| crystal | case | functional | remark | result |
|---|---|---|---|---|
| low-density non-crystalline InGaZnO₄ (mass density 5.53 g/cm³) | O atom (bonded to 1 In, 1 Ga and 1 Zn; 3.56 Å from the defect) at interstitial H (charge +1; as a hydroxyl; nearest metals Ga at 2.4 Å, Ga at 2.5 Å, In at 2.7 Å, Ga at 2.8 Å and In at 3.5 Å) | r2SCAN | not checked against measurements; a learned potential made the glass; without the cell's charged background, about 0.2 eV higher per unit of positive charge; with the core hole its sign may differ | initial-state chemical shift of the O 1s binding energy from its mean in the defect-free film 0.09 eV; initial-state O 1s core-level shift (CLS) from the same atom's binding energy in the pristine structure 0.13 eV |
| a-GaZnO (Ga:Zn = 1:1) | O atom (bonded to 2 Ga and 1 Zn; 3.06 Å from the defect) at an O vacancy holding one H (charge -1; as H on metal; the missing O was bonded to 1 Ga and 3 Zn; nearest metals Ga at 1.5 Å, Zn at 1.7 Å, Zn at 1.8 Å, Zn at 2.0 Å and Ga at 3.3 Å) | r2SCAN | not checked against measurements; a learned potential made the glass; metals trap two of the electrons, and in HSE06 such forms are almost never as stable as charge +1; without the cell's charged background, about 0.2 eV higher per unit of positive charge; with the core hole its sign may differ | initial-state chemical shift of the O 1s binding energy from its mean in the defect-free film -0.12 eV; initial-state O 1s core-level shift (CLS) from the same atom's binding energy in the pristine structure -0.27 eV |
| amorphous In-Zn oxide (In:Zn = 2:1) | O atom (bonded to 4 In; 3.18 Å from the defect) at an O vacancy (charge 0; the missing O was bonded to 3 In; nearest metals In at 1.4 Å, In at 2.1 Å, In at 2.4 Å, In at 3.3 Å and In at 3.3 Å) | r2SCAN | not checked against measurements; a learned potential made the glass; with the core hole its sign may differ | initial-state chemical shift of the O 1s binding energy from its mean in the defect-free film 0.28 eV; initial-state O 1s core-level shift (CLS) from the same atom's binding energy in the pristine structure 0.01 eV |
| amorphous Ga2O3 | O atom (bonded to 3 Ga; 2.40 Å from the defect) at an O vacancy (charge 0; the missing O was bonded to 4 Ga; nearest metals Ga at 1.4 Å, Ga at 2.0 Å, Ga at 2.1 Å, Ga at 2.2 Å and Ga at 3.4 Å) | r2SCAN | not checked against measurements; a learned potential made the glass; with the core hole its sign may differ | initial-state chemical shift of the O 1s binding energy from its mean in the defect-free film 0.62 eV; initial-state O 1s core-level shift (CLS) from the same atom's binding energy in the pristine structure 0.32 eV |
| a-InGaO (In:Ga = 3:1) | O atom (neighbours Ga at 1.80 Å (which has 4 O), In at 2.16 Å (6 O), In at 2.18 Å (5 O); 2.98 Å from the defect) at an O vacancy (charge +2; the missing O was bonded to 2 In and 1 Ga; nearest metals In at 2.5 Å, In at 2.6 Å, Ga at 2.9 Å, Ga at 3.1 Å and In at 3.5 Å) | r2SCAN | not checked against measurements; a learned potential made the glass; without the cell's charged background, about 0.2 eV higher per unit of positive charge; with the core hole its sign may differ | initial-state chemical shift of the O 1s binding energy from its mean in the defect-free film -0.19 eV; initial-state O 1s core-level shift (CLS) from the same atom's binding energy in the pristine structure -0.22 eV |
| amorphous In-Ga-Zn-O (In:Ga:Zn = 1:1:4) | O atom (bonded to 2 In and 2 Zn; 3.37 Å from the defect) at an O vacancy (charge 0; the missing O was bonded to 1 In and 3 Zn; nearest metals Zn at 1.5 Å, Zn at 1.7 Å, In at 1.9 Å, Zn at 2.5 Å and Zn at 3.6 Å) | r2SCAN | not checked against measurements; a learned potential made the glass; with the core hole its sign may differ | initial-state chemical shift of the O 1s binding energy from its mean in the defect-free film 0.22 eV; initial-state O 1s core-level shift (CLS) from the same atom's binding energy in the pristine structure -0.03 eV |
| amorphous In-Ga-Zn-O (In:Ga:Zn = 2:1:1) | O atom (bonded to 2 In and 1 Zn; 3.20 Å from the defect) at an O vacancy (charge +2; the missing O was bonded to 2 In, 1 Ga and 1 Zn; nearest metals In at 2.1 Å, Zn at 2.4 Å, Ga at 2.4 Å, In at 2.7 Å and In at 3.5 Å) | r2SCAN | not checked against measurements; a learned potential made the glass; the structure isn't a minimum in HSE06; without the cell's charged background, about 0.2 eV higher per unit of positive charge; with the core hole its sign may differ | initial-state chemical shift of the O 1s binding energy from its mean in the defect-free film 0.10 eV; initial-state O 1s core-level shift (CLS) from the same atom's binding energy in the pristine structure 0.30 eV |
| amorphous In-Ga-Zn-O (In:Ga:Zn = 1:1:2) | O atom (neighbours Ga at 1.88 Å (which has 5 O), In at 2.04 Å (5 O), In at 2.18 Å (4 O); 3.87 Å from the defect) at an O vacancy holding one H (charge -1; as H on metal; the missing O was bonded to 1 In, 1 Ga and 2 Zn; nearest metals In at 1.7 Å, In at 2.1 Å, Zn at 2.2 Å, Ga at 2.7 Å and Zn at 3.2 Å) | r2SCAN | not checked against measurements; a learned potential made the glass; metals trap two of the electrons, and in HSE06 such forms are almost never as stable as charge +1; includes a lasting rearrangement of the glass; without the cell's charged background, about 0.2 eV higher per unit of positive charge; with the core hole its sign may differ | initial-state chemical shift of the O 1s binding energy from its mean in the defect-free film -0.40 eV; initial-state O 1s core-level shift (CLS) from the same atom's binding energy in the pristine structure -0.94 eV |
| amorphous In-Ga-Zn-O (In:Ga:Zn = 2:2:1) | O atom (bonded to 2 Ga and 1 Zn; 2.83 Å from the defect) at interstitial H (charge +1; as a hydroxyl; nearest metals Ga at 2.4 Å, In at 2.5 Å, Zn at 2.8 Å, Ga at 2.9 Å and In at 3.4 Å) | r2SCAN | not checked against measurements; a learned potential made the glass; without the cell's charged background, about 0.2 eV higher per unit of positive charge; with the core hole its sign may differ | initial-state chemical shift of the O 1s binding energy from its mean in the defect-free film 0.14 eV; initial-state O 1s core-level shift (CLS) from the same atom's binding energy in the pristine structure 0.05 eV |
| amorphous In-Ga-Zn-O (In:Ga:Zn = 2:3:1) | O atom (neighbours Ga at 1.83 Å (which has 5 O), Ga at 1.93 Å (5 O), In at 2.15 Å (5 O); 1.93 Å from the defect) at an O vacancy holding one H (charge -1; as H on metal; the missing O was bonded to 1 In and 2 Ga; nearest metals Ga at 1.6 Å, Ga at 2.2 Å, In at 2.5 Å, Ga at 2.7 Å and Ga at 3.5 Å) | r2SCAN | not checked against measurements; a learned potential made the glass; it may ionize in a larger cell; metals trap two of the electrons, and in HSE06 such forms are almost never as stable as charge +1; without the cell's charged background, about 0.2 eV higher per unit of positive charge; with the core hole its sign may differ | initial-state chemical shift of the O 1s binding energy from its mean in the defect-free film -0.53 eV; initial-state O 1s core-level shift (CLS) from the same atom's binding energy in the pristine structure -1.17 eV |
| amorphous In-Ga-Zn-O (In:Ga:Zn = 2:1:2) | O atom (bonded to 2 In, 1 Ga and 1 Zn; 2.80 Å from the defect) at an O vacancy (charge +2; the missing O was bonded to 1 In and 2 Ga; nearest metals Ga at 2.6 Å, In at 2.7 Å, Ga at 2.8 Å, Zn at 3.3 Å and Ga at 3.3 Å) | r2SCAN | not checked against measurements; a learned potential made the glass; without the cell's charged background, about 0.2 eV higher per unit of positive charge; with the core hole its sign may differ | initial-state chemical shift of the O 1s binding energy from its mean in the defect-free film 0.56 eV; initial-state O 1s core-level shift (CLS) from the same atom's binding energy in the pristine structure -0.02 eV |
| amorphous In2O3 | O atom (bonded to 4 In; 3.84 Å from the defect) at an O vacancy (charge +2; the missing O was bonded to 3 In; nearest metals In at 2.1 Å, In at 2.5 Å, In at 3.3 Å, In at 3.4 Å and In at 3.5 Å) | r2SCAN | not checked against measurements; a learned potential made the glass; includes a lasting rearrangement of the glass; without the cell's charged background, about 0.2 eV higher per unit of positive charge; with the core hole its sign may differ | initial-state chemical shift of the O 1s binding energy from its mean in the defect-free film 0.22 eV; initial-state O 1s core-level shift (CLS) from the same atom's binding energy in the pristine structure 0.27 eV |
| a-GaZnO (Ga:Zn = 1:2) | O atom (bonded to 2 Ga and 2 Zn; 3.45 Å from the defect) at interstitial H (charge -1; as a hydroxyl; nearest metals Zn at 2.3 Å, Zn at 2.4 Å, Ga at 2.6 Å, Ga at 2.6 Å and Ga at 2.9 Å) | r2SCAN | not checked against measurements; a learned potential made the glass; metals trap two of the electrons, and in HSE06 such forms are almost never as stable as charge +1; without the cell's charged background, about 0.2 eV higher per unit of positive charge; with the core hole its sign may differ | initial-state chemical shift of the O 1s binding energy from its mean in the defect-free film -0.01 eV; initial-state O 1s core-level shift (CLS) from the same atom's binding energy in the pristine structure -0.22 eV |
| amorphous In-Ga-Zn-O (In:Ga:Zn = 1:3:6) | O atom (bonded to 1 In, 1 Ga and 2 Zn; 2.26 Å from the defect) at an O vacancy (charge 0; the missing O was bonded to 1 Ga and 3 Zn; nearest metals Zn at 2.1 Å, Zn at 2.1 Å, Zn at 2.5 Å, Ga at 2.6 Å and Ga at 3.1 Å) | r2SCAN | not checked against measurements; a learned potential made the glass; with the core hole its sign may differ | initial-state chemical shift of the O 1s binding energy from its mean in the defect-free film 0.57 eV; initial-state O 1s core-level shift (CLS) from the same atom's binding energy in the pristine structure 0.20 eV |
| amorphous In-Ga-Zn oxide (In:Ga:Zn = 5:1:3) | O atom (neighbours Zn at 1.98 Å (which has 4 O), In at 2.15 Å (6 O), In at 2.20 Å (6 O); 2.67 Å from the defect) at interstitial H (charge -1; as H on metal; nearest metals Zn at 1.7 Å, In at 1.8 Å, Zn at 2.6 Å, Zn at 3.1 Å and Ga at 3.2 Å) | r2SCAN | not checked against measurements; a learned potential made the glass; usually not the lowest form at this charge; without the cell's charged background, about 0.2 eV higher per unit of positive charge; with the core hole its sign may differ | initial-state chemical shift of the O 1s binding energy from its mean in the defect-free film -0.46 eV; initial-state O 1s core-level shift (CLS) from the same atom's binding energy in the pristine structure -0.79 eV |
| amorphous In-Ga-Zn-O (In:Ga:Zn = 5:1:6) | O atom (bonded to 2 In and 2 Zn; 2.75 Å from the defect) at interstitial H (charge -1; as H on metal; nearest metals In at 1.9 Å, In at 1.9 Å, In at 2.8 Å, Zn at 3.0 Å and Zn at 3.2 Å) | r2SCAN | not checked against measurements; a learned potential made the glass; usually not the lowest form at this charge; without the cell's charged background, about 0.2 eV higher per unit of positive charge; with the core hole its sign may differ | initial-state chemical shift of the O 1s binding energy from its mean in the defect-free film 0.42 eV; initial-state O 1s core-level shift (CLS) from the same atom's binding energy in the pristine structure 0.32 eV |
| amorphous In-Ga-Zn oxide (In:Ga:Zn = 1:4:1) | O atom (bonded to 2 Ga and 1 Zn; 3.14 Å from the defect) at an O vacancy holding two H (charge +2; as one H on metal and a hydroxyl; the missing O was bonded to 1 In and 2 Ga; nearest metals Ga at 1.6 Å, Ga at 2.0 Å, In at 2.6 Å, Ga at 3.2 Å and Ga at 3.3 Å) | r2SCAN | not checked against measurements; a learned potential made the glass; without the cell's charged background, about 0.2 eV higher per unit of positive charge; with the core hole its sign may differ | initial-state chemical shift of the O 1s binding energy from its mean in the defect-free film -0.18 eV; initial-state O 1s core-level shift (CLS) from the same atom's binding energy in the pristine structure 0.09 eV |
| a-InGaO (In:Ga = 1:1) | O atom (neighbours Ga at 1.84 Å (which has 5 O), In at 2.10 Å (5 O), In at 2.14 Å (6 O)), defect-free, quenched sample 2 | r2SCAN | not checked against measurements; a learned potential made the glass | initial-state chemical shift of the O 1s binding energy from its mean in the defect-free film 0.10 eV |
| a-InZnO (In:Zn = 1:1) | O atom (neighbours In at 2.09 Å (which has 4 O), In at 2.12 Å (5 O), In at 2.19 Å (6 O), Zn at 2.30 Å (5 O); 2.5 Å from the defect) at interstitial H (charge -1; as H on metal; nearest metals In at 2.0 Å, In at 2.0 Å, Zn at 2.8 Å, In at 2.9 Å and In at 3.8 Å) | r2SCAN | not checked against measurements; a learned potential made the glass; usually not the lowest form at this charge; without the cell's charged background, about 0.2 eV higher per unit of positive charge; with the core hole its sign may differ | initial-state chemical shift of the O 1s binding energy from its mean in the defect-free film -0.44 eV; initial-state O 1s core-level shift (CLS) from the same atom's binding energy in the pristine structure -0.51 eV |
| amorphous In-Ga-Zn-O (In:Ga:Zn = 10:1:1) | O atom (bonded to 4 In; 2.97 Å from the defect) at interstitial H (charge -1; as a hydroxyl; nearest metals Zn at 2.5 Å, In at 2.6 Å, In at 2.7 Å, In at 3.4 Å and In at 3.6 Å) | r2SCAN | not checked against measurements; a learned potential made the glass; it may ionize in a larger cell; metals trap two of the electrons, and in HSE06 such forms are almost never as stable as charge +1; includes a lasting rearrangement of the glass; without the cell's charged background, about 0.2 eV higher per unit of positive charge; with the core hole its sign may differ | initial-state chemical shift of the O 1s binding energy from its mean in the defect-free film -0.05 eV; initial-state O 1s core-level shift (CLS) from the same atom's binding energy in the pristine structure 0.13 eV |
| amorphous In-Ga-Zn-O (In:Ga:Zn = 4:2:3) | O atom (bonded to 2 In, 1 Ga and 1 Zn; 2.66 Å from the defect) at an O vacancy holding one H (charge -1; as H on metal; the missing O was bonded to 1 In, 1 Ga and 2 Zn; nearest metals In at 1.4 Å, In at 2.1 Å, In at 2.1 Å, Zn at 3.0 Å and Ga at 3.4 Å) | r2SCAN | not checked against measurements; a learned potential made the glass; metals trap two of the electrons, and in HSE06 such forms are almost never as stable as charge +1; without the cell's charged background, about 0.2 eV higher per unit of positive charge; with the core hole its sign may differ | initial-state chemical shift of the O 1s binding energy from its mean in the defect-free film 0.68 eV; initial-state O 1s core-level shift (CLS) from the same atom's binding energy in the pristine structure -0.26 eV |
| a-InZnO (In:Zn = 1:2) | O atom (bonded to 4 Zn; 3.18 Å from the defect) at an O vacancy holding two H (charge +2; as one H on metal and a hydroxyl; the missing O was bonded to 2 In and 2 Zn; nearest metals Zn at 1.9 Å, In at 2.0 Å, In at 2.3 Å, Zn at 3.0 Å and Zn at 3.5 Å) | r2SCAN | not checked against measurements; a learned potential made the glass; without the cell's charged background, about 0.2 eV higher per unit of positive charge; with the core hole its sign may differ | initial-state chemical shift of the O 1s binding energy from its mean in the defect-free film 0.62 eV; initial-state O 1s core-level shift (CLS) from the same atom's binding energy in the pristine structure 0.23 eV |
| amorphous In-Ga-Zn-O (In:Ga:Zn = 3:1:2) | O atom (of a hydroxyl; neighbours In at 2.17 Å (which has 5 O), In at 2.29 Å (5 O), In at 2.38 Å (5 O); H at 0.972 Å; 0.97 Å from the defect) at an O vacancy holding two H (charge +2; as one H on metal and a hydroxyl; the missing O was bonded to 4 In; nearest metals In at 2.0 Å, In at 2.2 Å, In at 2.3 Å, In at 2.5 Å and Ga at 3.5 Å) | r2SCAN | not checked against measurements; a learned potential made the glass; includes a lasting rearrangement of the glass; without the cell's charged background, about 0.2 eV higher per unit of positive charge; with the core hole its sign may differ | initial-state chemical shift of the O 1s binding energy from its mean in the defect-free film 1.55 eV; initial-state O 1s core-level shift (CLS) from the same atom's binding energy in the pristine structure 0.94 eV |
| amorphous In-Ga-Zn oxide (In:Ga:Zn = 1:3:2) | O atom (bonded to 2 Ga and 1 Zn; 3.02 Å from the defect) at an O vacancy holding two H (charge 0; as two H on metals; the missing O was bonded to 2 Ga and 1 Zn; nearest metals Ga at 1.9 Å, Ga at 2.0 Å, Zn at 2.2 Å, Ga at 3.1 Å and Ga at 3.2 Å) | r2SCAN | not checked against measurements; a learned potential made the glass; with the core hole its sign may differ | initial-state chemical shift of the O 1s binding energy from its mean in the defect-free film -0.19 eV; initial-state O 1s core-level shift (CLS) from the same atom's binding energy in the pristine structure 0.09 eV |
| a-InZnO (In:Zn = 5:1) | O atom (bonded to 3 In and 1 Zn; 3.96 Å from the defect) at an O vacancy (charge +2; the missing O was bonded to 4 In; nearest metals In at 2.1 Å, In at 2.2 Å, In at 2.4 Å, In at 2.8 Å and In at 3.6 Å) | r2SCAN | not checked against measurements; a learned potential made the glass; without the cell's charged background, about 0.2 eV higher per unit of positive charge; with the core hole its sign may differ | initial-state chemical shift of the O 1s binding energy from its mean in the defect-free film 0.25 eV; initial-state O 1s core-level shift (CLS) from the same atom's binding energy in the pristine structure -0.30 eV |
| amorphous Ga-Zn oxide (Ga:Zn = 5:1) | O atom (neighbours Ga at 1.82 Å (which has 4 O), Ga at 1.87 Å (4 O), Zn at 1.93 Å (4 O); 3.18 Å from the defect) at an O vacancy holding two H (charge 0; as two H on metals; the missing O was bonded to 3 Ga; nearest metals Ga at 1.6 Å, Ga at 2.0 Å, Ga at 2.1 Å, Ga at 3.5 Å and Ga at 3.5 Å) | r2SCAN | not checked against measurements; a learned potential made the glass; with the core hole its sign may differ | initial-state chemical shift of the O 1s binding energy from its mean in the defect-free film 0.57 eV; initial-state O 1s core-level shift (CLS) from the same atom's binding energy in the pristine structure 0.39 eV |
| amorphous In-Ga-Zn-O (In:Ga:Zn = 4:1:1) | O atom (bonded to 3 In and 1 Zn; 2.79 Å from the defect) at interstitial H (charge -1; as H on metal; nearest metals Zn at 1.6 Å, In at 1.8 Å, In at 3.0 Å, Ga at 3.2 Å and In at 3.2 Å) | r2SCAN | not checked against measurements; a learned potential made the glass; usually not the lowest form at this charge; without the cell's charged background, about 0.2 eV higher per unit of positive charge; with the core hole its sign may differ | initial-state chemical shift of the O 1s binding energy from its mean in the defect-free film -0.10 eV; initial-state O 1s core-level shift (CLS) from the same atom's binding energy in the pristine structure -0.15 eV |